At the GGA-PBEsol level, the (101̄0) surface plane of alpha-BeO (t_film = 7.0 Å) shows an electron affinity of 1.42 eV. In experiments on BeO (P63mc), the electron affinity is 1.5 eV.
At the r2SCAN+D3(BJ) level, a neutral aluminum vacancy (site 2 of 4) in Al₄Se₃S in P3m1 (32-atom supercell, referenced to the pure elements) shows a defect formation energy of 2.93 eV.
According to rVV10, a substitutional lutetium impurity at the hafnium site (6-fold site) in Hf₂S₂SeTe in P3m1 (1 out of 8) has a density of states within about 0.4 eV of the Fermi level of 0.220 states/eV per atom.
At the PET-MAD-S 1.6 (machine-learned potential) level, CdHgTe₂ in P4̄m2 shows an elastic Debye temperature of 115.0 K.
According to r²SCAN, Sc2InAlN4 in Pmm2 has a volume of 11.1 Å³ per atom.
At the HSE06@PBE level, the (110) surface of Cs2BrI in P4/mmm (12.4 Å film) shows an ionization potential of 5.82 eV.
At the GGA-PBE level, the (100) surface of InGaAlAs3 in Imm2 (6.2 Å film) shows an electron affinity of 4.70 eV.
According to GGA-PBEsol, NbFeZn2 in P4/mmm has a net moment of 0.63 μB per atom.
At the GGA-PBE level, the (001) surface plane of RuS₂ in Pnnm (t_film = 14.4 Å) shows a surface energy of 1.39 J/m².
At the GGA-PBE level, Ag₂CuSn in Pmmn shows a volume of 17.9 Å³ per atom.
According to B3LYP, Pb₂ZrTiO₆ in P4mm has a theoretical band gap of 4.07 eV.
According to GGA-PBE, neutral antisite phosphorus on the gallium sublattice (site 4 of 5) in InGa₅P₆ in P3m1 (36-atom supercell) has a mean outward shift of the defect site's first shell of neighbours of 0.031 Å and a largest shift of a host atom of 0.060 Å.
According to PBE+D3(BJ), Hg₂Sb₂Te₅ in P3̄m1 has a density of states within about 0.4 eV of the Fermi level of 0.326 states/eV per atom.
At the DFT-LDA level, Sn4GeSi3 in Pm shows an energy of formation of 0.13 eV per atom.
At the PBE+D3(BJ) level, Hf₂TeSe₃ in P3̄m1 shows a volume of 25.5 Å³ per atom.
According to GGA-PBE, neutral antisite aluminum on the antimony sublattice in In₃AlP₃Sb in Amm2 (32-atom supercell, referenced to the pure elements) has a defect formation energy of 2.18 eV.
According to PET-OMat-S (machine-learned potential), PdPt₅Ge₃ in Amm2 has a volume of 15.8 Å³ per atom.
According to PET-MAD-S 1.6 (machine-learned potential), Li₂TaNbO₆ in R3 has a shear modulus (Hill average) of 74.94 GPa, a Young's modulus (Hill average) of 185.3 GPa, an energy of mixing from LiTaO3 and LiNbO3 in the R3c structure of 2.136 meV/atom, a Poisson's ratio (Hill average) of 0.236, a longitudinal speed of sound in a polycrystal of 5.979 km/s and a transverse speed of sound in a polycrystal of 3.514 km/s.
According to GGA-PBEsol, the (112̄0) surface plane of Ba₂OS in R3̄m (t_film = 4.1 Å) has a mean distance to the nearest neighbour of 2.553 Å, a distance between the film's outermost nuclei of 2.353 Å and a shortest distance between two atoms of 2.410 Å.
According to r2SCAN+rVV10, the (112̄0) surface plane of TiWC₂ in R3̄m (t_film = 9.1 Å) (remark: doubtful: it includes the strain energy of another functional's geometry) has a surface energy of 3.47 J/m².
At the PBE+D3(BJ) level, a neutral hafnium vacancy in HfTe₂ in P3̄m1 (27-atom supercell) shows a density of states within about 0.4 eV of the Fermi level of 0.387 states/eV per atom.
According to PBE+D3(BJ), ZrTiSn₂S₈ in P3m1 has a theoretical widest gap near the Fermi level of 0.400 eV and a theoretical gap between filled and empty levels of 0.400 eV.
At the HSE06@PBE level, the (112̄0) surface plane of CuPt-ordered GaAlAs₂ in R3m (t_film = 8.1 Å) shows a theoretical smallest direct gap of 2.007 eV.
At the revPBE+D3(BJ) level, the (010) surface of In4AlP3Sb2 in Cm (4.3 Å film) shows an electron affinity of 3.61 eV.
At the r²SCAN level, the (112̄0) surface plane of Cd₄S₃Te in R3̄m (t_film = 9.7 Å) shows a density of states within about 0.2 eV of the Fermi level of 0.138 states/eV per atom.
According to SevenNet-l3i5 (machine-learned potential), the (001) surface of OsGa3 in P42/mnm (16.9 Å film) has a surface energy of 0.97 J/m².
At the AM05 level, the (101̄0) surface plane of Ru (t_film = 4.6 Å) shows a work function of 4.67 eV. Measurements on it find a work function of 4.6 eV (single crystal, (10-10) face, recommended from several methods).
According to SCAN, a sheet of NbSeTe in P63mc (2 layers) (remark: doubtful) has a work function of 5.38 eV.
At the GGA-PBE level, V₂NbB₂C in P3̄m1 shows a volume of 10.3 Å³ per atom.
At the optB88-vdW level, a neutral Ta vacancy in TaWSe4 in P-6m2 (24-atom cell) shows a density of states within about 0.4 eV of the Fermi level of 0.284 states/eV per atom.
According to GGA-PBEsol, a neutral sulfur vacancy in Ti₂SO in Imm2 (32-atom supercell) has a mean outward shift of the defect site's first shell of neighbours of -0.077 Å and a largest shift of a host atom of 0.156 Å.
According to GGA-PBEsol, a (110) film of InAs (about 9 Å thick, with P for the outermost As) has an electron affinity of 4.23 eV.